Na2CaCl4 [Cmmm]; HSE06; calculated smallest direct gap 6.750 eV
ordered Mg0.2Zn0.8Se0.6Te0.4 [R3m]; B3LYP; calculated smallest direct gap 1.781 eV